Computed values

formula & space group & functional & remark & formation energy [eV per atom] \\
\hline
Y3Au2Al3 & P-62m & HSE06 hybrid DFT & doubtful: it includes the strain energy of another functional's geometry & -0.67 \\
K3RbNa2Ir2Br12 & Cm & PET-MAD-S 1.6 (machine-learned potential) & - & -1.44 \\
CuAuPt$_2$ & R-3m, No. 166 & GGA-PBEsol & - & -0.07 \\
ScHfCuGa & F-43m & GGA-PBEsol & - & -0.36 \\
Pt$_4$S$_2$Se$_3$Te$_3$ & Pm, No. 6 & rVV10 & - & -0.35 \\
In$_2$CuLa & Cmcm, No. 63 & HSE06 hybrid DFT & doubtful: it includes the strain energy of another functional's geometry & -0.46 \\
ZnIrSr$_2$ & R3m, No. 160 & r²SCAN+SOC & doubtful: it includes the strain energy of another functional's geometry & -0.33 \\
SnSi3O8 & P3m1 & MS2 & - & -2.45 \\
Sc4CSe3 & Cmmm & PET-MAD-S 1.6 (machine-learned potential) & - & -1.63 \\
TiMnPtAl & F-43m & DFT-LDA & doubtful: it includes the strain energy of another functional's geometry & -0.73 \\
PtCo$_4$ & I4/m, No. 87 & r2SCAN meta-GGA & doubtful: it includes the strain energy of another functional's geometry & -0.05 \\
Sr$_2$RbCsCl$_6$ & Cmmm, No. 65 & PBEsol+D3(BJ) & - & -2.63 \\